Calculated properties

HfNbMo2N4 (space group P3m1), neutral Mo vacancy (site 1 of 2), 32-atom cell by r2SCAN => mean outward shift of the defect site's first shell of neighbours 0.098 Å, largest shift of a host atom 0.114 Å
rhombohedral ordered Ga0.25Al0.75As (space group #160), neutral Ga antisite on the Al site (site 1 of 3), -2% biaxial strain in the (0001) plane (cubic {111}), 32-atom supercell by PBEsol => mean outward shift of the defect site's first shell of neighbours -0.001 Å, largest shift of a host atom 0.004 Å